Q: What does r²SCAN+rVV10 on rev-vdW-DF2 geometries give for an ordered monolayer of the phosphonic acid C18H39O3P (R-PO(OH)2 → RPO3H* + ½ H2, R = octadecyl) on bare RuAl(110) surface (molecular coverage 3.19 nm⁻², 2 per periodic cell) (remark: not checked against measurements; r2SCAN+rVV10's magnetism here may be an artefact)?
A: The reaction energy per molecule relative to the uncoated surface and gas-phase molecules (negative = favorable) is -3.53 eV and the work function of the surface without the monolayer is 4.81 eV.

Q: What does BEEF-vdW on rev-vdW-DF2 geometries give for an ordered monolayer of the carboxylic acid C13H26O2 (R-COOH → RCOO* + ½ H2, R = dodecyl) on bare (111)-oriented nickel surface (molecular coverage 4.81 nm⁻², 1 per periodic cell) (remark: not checked against measurements)?
A: The reaction energy per molecule relative to the uncoated surface and gas-phase molecules (negative = favorable) is -1.36 eV and the work function of the surface without the monolayer is 5.28 eV.

Task: estimate the rev-vdW-DF2 result for an ordered monolayer of the aminosilane C8H21NSi (O-H* + R-SiMe2(NMe2) → O-SiMe2R* + HNMe2, R = butyl) on α-quartz SiO2(10-10) with 7.6 vicinal silanols per nm² (molecular coverage 2.55 nm⁻², 2 per periodic cell) (remark: not checked against measurements).
Answer: reaction energy per molecule relative to the uncoated surface and gas-phase molecules (negative = favorable) -0.90 eV and area-normalized reaction energy with respect to the uncoated substrate and the vapor (negative values favorable) -2.3 eV/nm²

Task: estimate the r²SCAN+rVV10 on rev-vdW-DF2 geometries result for an ordered monolayer of the amine C4H11N (R-NH2 → RNH2*, R = butyl) on bare (110)-oriented copper surface (molecular coverage 5.58 nm⁻², 1 per periodic cell) (remark: not checked against measurements; a thicker slab binds a little more weakly).
Answer: reaction energy per molecule relative to the uncoated surface and gas-phase molecules (negative = favorable) -1.12 eV

Q: What does optB88-vdW on rev-vdW-DF2 geometries give for an ordered monolayer of the thiol C4H10S (R-SH → RS* + H*, R = butyl, H* on a surface anion) on bare MgO(100) surface (molecular coverage 3.25 nm⁻², 2 per periodic cell) (remark: not checked against measurements; protons moved, so the layer isn't quite the equation's product)?
A: The reaction energy per molecule relative to the uncoated surface and gas-phase molecules (negative = favorable) is -0.97 eV.

Task: estimate the BEEF-vdW on rev-vdW-DF2 geometries result for an ordered monolayer of the phosphonic acid C6H7O3P (R-PO(OH)2 → RPO3H* + ½ H2, R = phenyl) on bare Ag(111) (3.47 molecules per nm², 1 per cell) (remark: not checked against measurements).
Answer: reaction energy per molecule relative to the uncoated surface and gas-phase molecules (negative = favorable) -0.97 eV and work function of the surface without the monolayer 4.68 eV

Q: What does r²SCAN+rVV10 on rev-vdW-DF2 geometries give for an ordered monolayer of the phosphonic acid C2H7O3P (R-PO(OH)2 → RPO3H* + H*, R = ethyl, H* on a surface anion) on bare AlN(10-10) (4.32 molecules per nm², 2 per cell) (remark: not checked against measurements; protons moved, so the layer isn't quite the equation's product; the molecules pull a cation off the surface, and may etch it)?
A: The reaction energy per molecule relative to the uncoated surface and gas-phase molecules (negative = favorable) is -6.17 eV.

Task: estimate the BEEF-vdW on rev-vdW-DF2 geometries result for an ordered monolayer of the phosphonic acid C12H11O3P (R-PO(OH)2 → RPO3H* + H*, R = biphenyl-4-yl, H* on a surface anion) on clean rutile TiO₂(110) slab (molecular coverage 2.61 nm⁻², 1 per periodic cell) (remark: not checked against measurements; sensitive to the slab's thickness).
Answer: reaction energy per molecule relative to the uncoated surface and gas-phase molecules (negative = favorable) -2.40 eV